Calculated properties

With binary-encounter-Bethe (BEB) theory on G0W0 levels//ωB97X-D3(BJ), we obtain for gaseous YCl3(NCMe) (name: (acetonitrile)trichloroyttrium) (remark: not checked against measurements) a Maxwellian-averaged ionization rate coefficient at an electron temperature of 2 eV of 5.5e-16 m³/s, a Maxwellian-averaged ionization rate coefficient at an electron temperature of 3 eV of 4.8e-15 m³/s, a Maxwellian-averaged ionization rate coefficient at an electron temperature of 5 eV of 3.2e-14 m³/s and a Maxwellian-averaged ionization rate coefficient at an electron temperature of 10 eV of 1.6e-13 m³/s.
With DFT-r2SCAN, we obtain for a suspended 0.81 nm diameter [0001]-oriented nanowire of trigonal Pt2Al3 [P-3m1] (17 atoms per unit cell, composition Al10Pt7) (remark: not checked against measurements) an energy per atom relative to the bulk crystal at 0 K (excess atoms referenced to Pt metal) of 0.824 eV atom⁻¹ and an excess energy per unit nominal surface area at 0 K with metallic platinum as the reference for surplus atoms of 1.69 J m⁻².
With LAK on r2SCAN geometries, we obtain for a Zn atom (bonded to 4 O; 2.66 Å from the defect) at an O vacancy holding one H (charge -1; as H on metal; the missing O was bonded to 3 In and 1 Zn; nearest metals In at 1.8 Å, In at 2.3 Å, Zn at 2.7 Å, In at 3.7 Å and In at 3.8 Å) in indium zinc oxide (amorphous, 2 In per 1 Zn) (remark: such values missed their lab check; a learned potential made the glass; it may ionize in a larger cell; metals trap two of the electrons, and in HSE06 such forms are almost never as stable as charge +1) a C_Q(⁶⁷Zn) of 38.9 MHz.
Calculations on Ir on Zn's site in zinc-blende ZnS [F-43m] with DFT-r2SCAN (remark: the spin is unsure) yield a no. of unpaired e⁻ (charge +2) of 1, a no. of unpaired e⁻ (charge 0) of 3, a no. of unpaired e⁻ (charge -1) of 2, a no. of unpaired e⁻ (charge -2) of 1, an on-site magnetic moment of Ir in the +2 charge state, integrated over the PAW sphere of 0.53 Bohr magnetons and an on-site magnetic moment of Ir in the 0 charge state, integrated over the PAW sphere of 1.77 Bohr magnetons.
Calculations on an O atom (of a hydroxyl; neighbours Zn at 1.92 Å (which has 3 O), Zn at 1.96 Å (4 O), Zn at 2.38 Å (6 O); H at 0.977 Å; 0.98 Å from the defect) at interstitial H (charge -1; as a hydroxyl; nearest metals Zn at 2.4 Å, Zn at 2.5 Å, Ga at 2.6 Å, Ga at 2.7 Å and Zn at 2.7 Å) in gallium zinc oxide (amorphous, 1 Ga per 1 Zn) with HSE06 on r2SCAN geometries (remark: such values missed their lab check; a learned potential made the glass; metals trap two of the electrons; includes a lasting rearrangement of the glass) yield a nuclear quadrupole coupling constant C_Q of ¹⁷O of -5.17 MHz and an EFG tensor asymmetry of 0.46.
Calculations on gaseous SrO (name: strontium monoxide) with G0W0@ωB97X-D3(BJ)//ωB97X-D3(BJ) (remark: not checked against measurements) yield a binding energy of occupied level 2 counted down from the HOMO, degenerate levels counted once of 6.2 eV and a binding energy of occupied level 3 counted down from the HOMO, degenerate levels counted once of 21.6 eV.
Calculations on the transition state for formation of Ni(SiCl3)Cl and HCl from NiCl2 and SiHCl3 by homogeneous vapor-phase silylation (on the S = 1 surface) with ωB97X-D3(BJ) yield a forming H–Cl bond length of 1.49 Å and a Mayer bond order of the forming H-Cl bond of 0.51.
Calculations on Cu-site Re in amorphous Cu50Zr50 (avg. over sites) with DFT-r2SCAN (remark: not checked against measurements; a learned potential made the glass) yield an E_sub (vs. bulk Re and bulk Cu) of 0.23 eV.
Calculations on the band of the bend of OH bonded to Si (mixed with the motion of the slab's own bonds; the higher in wavenumber of 2 such; one mode per cell) on dried amorphous SiO2 with strained, exposed Si sites and 1.4 free OH/nm² (A_cell = 1.5 nm²) with rev-vdW-DF2 (remark: such values missed their lab check in r2SCAN+rVV10; one small patch, and a learned potential made the glass) yield a harmonic vibrational wavenumber ν̃ of 851 cm-1.
With ωB97M-V/SMD//B3LYP-D4, we obtain for the Zr–N bond-breaking step in wet etching of surface-oxidized zirconium nitride by aqueous H2O2 (ZrF3-NHZr(OH)3 cluster, no O–O scission) (extra explicit waters: 3, etchant: 1 M, path: new group binds to the metal first) (remark: this method missed its lab check; includes the metal's uptake of water; the metal may hold too few waters; forms with a further bridge, which can be much lower, were left out) a TS3 electronic energy referenced to the free reactants (Zr-N bond-breaking and H-transfer step) of -199.6 kJ mol⁻¹.
With HSE06-D3//r2SCAN+rVV10, we obtain for RuO4 adsorbed on Si0.5Ge0.5(100), with OH on each dimer's Si and H on its Ge, on alternate sides of the row (coverage 0.82 per nm², reacted: split into RuO2 (on Ge and Si), O (on Si) and O (on Ge and Si), 2 Ru-O bonds opened) (remark: not checked against measurements; one random arrangement of the alloy; other products may be lower) a reaction energy for chemisorption from the gas, with reaction at the surface (negative = exothermic) of -8.12 eV.
Calculations on the reaction Ir(EtCp)(chd)(g) + 7/2 N2H4(g) → Ir(s) + C6H6(g) + 7 HCN(g) + 9 H2(g) (chd: 1,3-cyclohexadiene) with optB88-vdW//rev-vdW-DF2 (remark: this method missed its lab check, putting depositions too far uphill) yield a reaction energy (electronic) of 7.17 eV, a Gibbs free energy change at 200 °C for gaseous reactants and products each at 1 bar of -3.67 eV, a Gibbs free energy change at 300 °C for gaseous reactants and products each at 1 bar of -5.42 eV and a Gibbs free energy change at 400 °C for gaseous reactants and products each at 1 bar of -7.19 eV.
Calculations on the reaction OH* → H* + O* on Si-terminated Mo3Si(110) precovered with 17.7 Si per nm² (lateral cell area: 1.35 nm²) with RPBE//rev-vdW-DF2 (remark: not checked against measurements; the surface itself rearranges; the layer rearranges into a lower form than its reference; the search may have missed a lower arrangement of the layer) yield a ΔE of reaction with adsorbates at infinite separation of -0.59 eV.
Calculations on a C atom (bonded to O and 2 C, and to Pd of the surface; C-O 1.34 Å, C-C 1.43 to 1.49 Å, C-surface Pd 2.23 Å) of intact adsorbed acetylacetone (enol) on clean Pd(111) surface (adsorbate coverage of 0.95 per nm²) with PBEsol ΔSCF on r2SCAN+rVV10 geometries (remark: its lab check passed, but had no case like this) yield an EB(C 1s) (EF = 0, calibrated to one experimental line) of 285.88 eV.
With r2SCAN with half a core hole, we obtain for an O atom (neighbours Zn at 1.94 Å (which has 4 O), Zn at 1.95 Å (4 O), Zn at 1.97 Å (3 O), Zn at 2.01 Å (3 O); 2.65 Å from the defect) at an O vacancy (charge 0; the missing O was bonded to 4 Zn; nearest metals Zn at 1.5 Å, Zn at 1.8 Å, Zn at 2.0 Å, Zn at 2.4 Å and Zn at 3.2 Å) in amorphous In-Zn oxide (In:Zn = 1:5) (1 eV broadening, energy scale calibrated to ZnO's measured peak) (remark: not checked against measurements; a learned potential made the glass) an absorption cross-section at the only O K-edge peak of 1.07 Mb.
With DFT (LDA), we obtain for a (100) superlattice of anatase TiO2 and ZrO2 (3 and 1 cation planes in turn, stress-free, space group P21/m) (remark: not checked against measurements) a computed band-gap energy of 2.19 eV.
With HISS, we obtain for a V_As–F complex near the interface of Al2O3 with Ga-terminated GaAs(001) (1.7 Å beneath interface 1 in GaAs, upper cation-terminated (001) GaAs–Al2O3 interface) (remark: one site in one model; a metastable level in HSE06; includes a wider rearrangement of the stack; its depth differs with its charge; the same calculation in HSE06 missed its lab check) a defect transition level (-1/-2) above EV of GaAs of 0.90 eV.
Calculations on Sr replacing Ga (SrGa) in wurtzite GaN (charge +1, spin 1, about Cs symmetry, nucleus: N with 3 Ga at 1.96 to 1.99 Å and 1 Sr at 2.34 Å, with the most spin, mean of 2 alike) with PBEsol on HSE06 geometries yield an a_iso(¹⁴N) of 7.62 MHz, a dipolar hyperfine coupling T of ¹⁴N (A∥ = A_iso + 2T) of 11.1 MHz, an e²Qq/h (¹⁴N) of 1.07 MHz and a spin-up minus spin-down electron count in the atom's Voronoi cell of 0.474 electrons.
Calculations on Ta at the Σ5 (310)[001] symmetric tilt grain boundary in bcc W (one solute atom per 0.79 nm²) with RPBE (remark: only its sign in r2SCAN was checked against measurements) yield a solute-induced change in the work of separation per solute atom in the Rice-Wang model, lowest-energy site on either fracture surface (negative = embrittling) of -0.19 eV.
With RPBE//rev-vdW-DF2, we obtain for the Si3H8* → SiH3SiH2SiH2* + H* step on PtSi(011) with Si termination, axes b < a < c, and 5.1 F per nm² preadsorbed (lateral cell area: 1.58 nm²) (remark: any barrier to entering the layer is left out) an energy of the activated complex relative to the reactant in the gas phase of 1.24 eV.
Calculations on one impact of a neutral 15 eV Ar atom on reconstructed bare β-Si3N4(0001) (normally incident, aimed 1.78 Å from N at depth 0.8 Å and 0.46 Å from Si at depth 1.9 Å, substrate temperature 0 K, depths relative to the highest substrate atom, negative above it) with r2SCAN molecular dynamics (remark: one trajectory, not a mean) yield a projectile depth at 1.3 fs of -2.14 Å, a projectile depth at 8.9 fs of -1.49 Å, a projectile depth at 16.7 fs of -0.84 Å, a projectile depth at 24.9 fs of -0.20 Å, a projectile depth at 35.3 fs of 0.39 Å and a projectile depth at 37.8 fs of 0.46 Å.
With HSE06//r2SCAN+rVV10, we obtain for the initially bare (001) surface of monoclinic WO3 with sulfur replacing 5.5 oxygen atoms per square nanometer (A = 1.08 nm² per surface cell) a shift of the vacuum level from the unmodified surface, relative to the potential deep in the slab of -0.85 eV.
Calculations on gaseous Mo(NtBu)2(NH2)2 (name: diamidobis(tert-butylimido)molybdenum) with G0W0@ωB97X-D3(BJ)//ωB97X-D3(BJ) (remark: not checked against measurements) yield a binding energy of occupied level 19 counted down from the HOMO, degenerate levels counted once of 22.2 eV, a binding energy of occupied level 20 counted down from the HOMO, degenerate levels counted once of 22.6 eV, a binding energy of occupied level 21 counted down from the HOMO, degenerate levels counted once of 25.3 eV and a binding energy of occupied level 22 counted down from the HOMO, degenerate levels counted once of 26.4 eV.
Calculations on an unsupported (010) nanosheet comprising 5 cationic layers of orthorhombic Pca21-Hf0.5Zr0.5O2 (polar axis along c, alternating Hf and Zr planes, clean surfaces) with r2SCAN+rVV10 (remark: not checked against measurements; it may have no barrier to the lower form; only metastable) yield a specific surface energy (mean of both faces) of 2.24 J m⁻², an E − E(bulk monoclinic P21/c) of 782.7 meV per cation, an energy relative to the most stable structure found for this film of 142 meV per cation and a size of the vacuum-level shift from one face to the other of 0.17 eV.